HfTa2B2C2 (P-6m2), rich: C by r2SCAN meta-GGA -> surface energy of the most stable facet and termination in the C-rich limit 2.46 J m-2, C-rich-limit work function ϕ of the energetically favoured termination of the easiest-to-form face 6.33 eV
tantalum carbide Ta2C3 (R-3m), rich: C by r2SCAN meta-GGA -> surface energy of the most stable facet and termination in the C-rich limit 1.34 J m-2, C-rich-limit work function ϕ of the energetically favoured termination of the easiest-to-form face 4.00 eV
titanium gallium carbide Ti5Ga2C3 (R-3m) by r2SCAN meta-GGA -> surface energy of the most stable facet and termination in the C-rich limit 1.44 J m-2, C-rich-limit work function ϕ of the energetically favoured termination of the easiest-to-form face 4.50 eV
Ti3C2As (P63/mmc), rich: C by DFT (PBEsol) -> surface energy of the most stable facet and termination in the C-rich limit 0.88 J m-2, C-rich-limit work function ϕ of the energetically favoured termination of the easiest-to-form face 5.45 eV
Re3TcC2 (Pmc21), rich: C by r2SCAN meta-GGA -> surface energy of the most stable facet and termination in the C-rich limit 3.63 J m-2
tungsten rhenium platinum carbide W6Re2PtC7 (P-6m2), rich: C by r2SCAN meta-GGA -> surface energy of the most stable facet and termination in the C-rich limit 1.90 J m-2, C-rich-limit work function ϕ of the energetically favoured termination of the easiest-to-form face 5.57 eV
Re7CN2 (P3m1) by r2SCAN meta-GGA -> surface energy of the most stable facet and termination in the C-rich limit 3.59 J m-2
Re6C2N (P-62m), rich: C by r2SCAN meta-GGA -> surface energy of the most stable facet and termination in the C-rich limit 1.35 J m-2, C-rich-limit work function ϕ of the energetically favoured termination of the easiest-to-form face 6.29 eV
Zr4AlC3 (P63/mmc) by r2SCAN meta-GGA -> surface energy of the most stable facet and termination in the C-rich limit 1.99 J m-2, C-rich-limit work function ϕ of the energetically favoured termination of the easiest-to-form face 4.54 eV
W2B2C (P63/mmc), rich: C by r2SCAN meta-GGA -> surface energy of the most stable facet and termination in the C-rich limit 3.51 J m-2, C-rich-limit work function ϕ of the energetically favoured termination of the easiest-to-form face 4.76 eV
Ta3B2C2 (P-6m2), rich: C by DFT (PBEsol) -> surface energy of the most stable facet and termination in the C-rich limit 3.08 J m-2
Re5CN (P-6m2), rich: C by r2SCAN meta-GGA -> surface energy of the most stable facet and termination in the C-rich limit 1.47 J m-2
tungsten rhenium carbide WRe3C2 (P-6m2), rich: C by r2SCAN meta-GGA -> surface energy of the most stable facet and termination in the C-rich limit 3.28 J m-2, C-rich-limit work function ϕ of the energetically favoured termination of the easiest-to-form face 4.68 eV